Simulation summary

crystal & case & method & remark & excess s-electron population in the atomic sphere over that of the same atom in the absence of the defect \\
\hline
amorphous InGaZnO4 quenched at 270 K/ps & In atom (with a share of the trapped electrons; neighbours O at 2.22, 2.32 and 2.52 Å; nearest metal Zn at 3.06 Å; 3.89 Å from the defect) at interstitial H (charge -1; as a hydroxyl; nearest metals Zn at 2.4 Å, Ga at 2.4 Å, Ga at 2.8 Å, Ga at 3.4 Å and Ga at 3.6 Å) & r2SCAN & a learned potential made the glass; metals trap two of the electrons, and in HSE06 such forms are almost never as stable as charge +1; includes a lasting rearrangement of the glass & 0.36 \\